First-principles data

formula & symmetry & system & theory & remark & result \\
\hline
Ti2Pt3Pd3 & P63/mmc & - & HSE12s & - & density of states within about 0.4 eV of the Fermi level 0.194 states/eV per atom \\
LaPt$_{4}$Zn & F$\bar{4}$3m, No. 216 & silver-on-platinum substitution ($\mathrm{Ag_{Pt}}$), 1 out of 16 & r2SCAN & - & density of states within about 0.4 eV of the Fermi level 0.369 states/eV per atom \\
BaPt$_{2}$Zn$_{2}$ & I4/mmm, No. 139 & potassium-on-barium substitution ($\mathrm{K_{Ba}}$), 1 out of 5 & HSE06 & - & density of states within about 0.4 eV of the Fermi level 0.273 states/eV per atom \\
CdI2-type Te$_{2}$Zr & - & - & HSE06 & doubtful & density of states within about 0.4 eV of the Fermi level 0.162 states/eV per atom \\
NbTa$_{2}$ & I4/mmm, No. 139 & neutral tantalum-site vacancy ($\mathrm{V_{Ta}}$), 27 atoms/cell & HSE06 & - & density of states within about 0.4 eV of the Fermi level 1.069 states/eV per atom \\
Co$_{2}$Ga$_{3}$Ti$_{3}$ & P31m, No. 157 & neutral gallium-site vacancy ($\mathrm{V_{Ga}}$), 24 atoms/cell & PBEsol & - & density of states within about 0.4 eV of the Fermi level 0.661 states/eV per atom \\
AgAl$_{8}$Pd$_{6}$PtSr$_{4}$ & I$\bar{4}$2m, No. 121 & - & PBEsol & - & density of states within about 0.4 eV of the Fermi level 0.512 states/eV per atom; energy of mixing from Sr2PtPd3Al4 and Sr2AgPd3Al4 in the P-4m2 structure -0.315 meV/atom \\
FeMgO$_{2}$ & P4/mmm, No. 123 & - & LAK & - & density of states within about 0.4 eV of the Fermi level 0.499 states/eV per atom; spin polarisation near the Fermi level -100 %; largest spin moment on one atom 3.685 μB \\
Ti5RhSb2 & I4/mcm & - & PBEsol & - & density of states within about 0.4 eV of the Fermi level 1.239 states/eV per atom \\
CrHf$_{2}$Mn$_{3}$ & R$\bar{3}$m, No. 166 & rhenium-on-manganese substitution ($\mathrm{Re_{Mn}}$), 1 out of 12 & r2SCAN & doubtful & density of states within about 0.4 eV of the Fermi level 0.668 states/eV per atom; spin polarisation near the Fermi level 0.78 %; net spin moment of the cell 13.45 μB; largest spin moment on one atom 2.815 μB \\
Se & Pm$\bar{3}$m, No. 221 & substitutional bromine impurity ($\mathrm{Br_{Se}}$), 1 out of 32 & PBEsol+D3(BJ) & - & density of states within about 0.4 eV of the Fermi level 0.535 states/eV per atom \\
SrAuSbSe3 & P21/m & - & r2SCAN & - & density of states within about 0.4 eV of the Fermi level 0.081 states/eV per atom \\
RuCo2NiAl4 & P4/mmm & - & PBEsol & - & density of states within about 0.4 eV of the Fermi level 0.491 states/eV per atom \\
CrSe$_{4}$Ta$_{2}$Te$_{2}$ & P3m1, No. 156 & bismuth-on-tantalum substitution ($\mathrm{Bi_{Ta}}$) (site 1 of 2), 1 out of 8 & TM & - & density of states within about 0.4 eV of the Fermi level 0.544 states/eV per atom; spin polarisation near the Fermi level 21.75 %; net spin moment of the cell 7.642 μB; largest spin moment on one atom 2.421 μB \\
CrN$_{4}$TaTi$_{2}$ & P2/m, No. 10 & - & PBEsol & - & density of states within about 0.4 eV of the Fermi level 0.584 states/eV per atom; spin polarisation near the Fermi level 12.03 %; largest spin moment on one atom 1.612 μB \\
Ir2InO6 & P-31m & neutral N interstitial, 27-atom cell & HSE06 & - & density of states within about 0.4 eV of the Fermi level 0.129 states/eV per atom; spin polarisation near the Fermi level -95.26 %; net spin moment of the cell 6 μB; largest spin moment on one atom 0.794 μB \\
Ag$_{2}$Al$_{7}$CaSr$_{2}$ & C2/m, No. 12 & cadmium-on-aluminum substitution ($\mathrm{Cd_{Al}}$) (6-fold site), 1 out of 21 & r2SCAN+SOC & - & density of states within about 0.4 eV of the Fermi level 0.384 states/eV per atom \\
P$_{2}$W & C2/m, No. 12 & - & r2SCAN-L & - & density of states within about 0.4 eV of the Fermi level 0.331 states/eV per atom \\
MgAu2Sn & P4/mmm & In substituting for Au, 1 in 16 & SCAN & - & density of states within about 0.4 eV of the Fermi level 0.306 states/eV per atom \\
NbB3 & C2/c & W substituting for Nb, 25% W & HSE03+SOC & - & density of states within about 0.4 eV of the Fermi level 0.224 states/eV per atom \\
AsLaPt & P6$_{3}$/mmc, No. 194 & phosphorus-on-arsenic substitution ($\mathrm{P_{As}}$), 1 out of 12 & rev-vdW-DF2 & - & density of states within about 0.4 eV of the Fermi level 0.345 states/eV per atom \\
CSnTi$_{2}$ & C2/m, No. 12 & - & SCAN & - & density of states within about 0.4 eV of the Fermi level 0.603 states/eV per atom \\
AuSb & Pnma, No. 62 & - & optB86b-vdW & - & density of states within about 0.4 eV of the Fermi level 0.386 states/eV per atom \\
Hf$_{5}$N$_{7}$Zr$_{2}$ & I4/mmm, No. 139 & - & vdW-DF2 & - & density of states within about 0.4 eV of the Fermi level 0.341 states/eV per atom \\
Al$_{2}$Cu$_{2}$Zn & Pmmn, No. 59 & - & OFR2 & - & density of states within about 0.4 eV of the Fermi level 0.262 states/eV per atom \\
Y3Ru3Ga8 & C2/m & Ca substituting for Y (16-fold site), 1 in 6 & SCAN+rVV10 & - & density of states within about 0.4 eV of the Fermi level 0.482 states/eV per atom \\
La4IrRh3Au2 & Cm & - & r2SCAN+SOC & - & density of states within about 0.4 eV of the Fermi level 0.591 states/eV per atom \\
CInScTi$_{2}$ & P2/m, No. 10 & - & r2SCAN+SOC & - & density of states within about 0.4 eV of the Fermi level 0.651 states/eV per atom \\
Rh5Co7 & P3m1 & - & PBEsol & - & density of states within about 0.4 eV of the Fermi level 1.218 states/eV per atom; spin polarisation near the Fermi level -10.50 %; shear modulus (Hill average) 120.2 GPa; Young's modulus (Hill average) 310.2 GPa; elastic constant C11 432.2 GPa; elastic constant C12 180.0 GPa \\
Mo$_{2}$Se$_{8}$TaW & P$\bar{6}$m2, No. 187 & - & PBEsol & - & density of states within about 0.4 eV of the Fermi level 0.209 states/eV per atom \\
orthorhombic B$_{2}$Ru & - & tungsten-on-ruthenium substitution ($\mathrm{W_{Ru}}$), 1 out of 8 & PBEsol & - & density of states within about 0.4 eV of the Fermi level 0.205 states/eV per atom \\
FeMnSi$_{2}$ & P4/mmm, No. 123 & cobalt-on-iron substitution ($\mathrm{Co_{Fe}}$), 1 out of 8 & optPBE-vdW & - & density of states within about 0.4 eV of the Fermi level 0.700 states/eV per atom \\